{"formula": "Zr (hcp) bicrystal with a (22-43) symmetric tilt boundary, rotation axis [1-100]", "xc": "DFT-PBEsol", "remark": "not checked against measurements; may depend on the cell's size; the boundary is a wide layer", "work of separation [J/m²]": 3.28}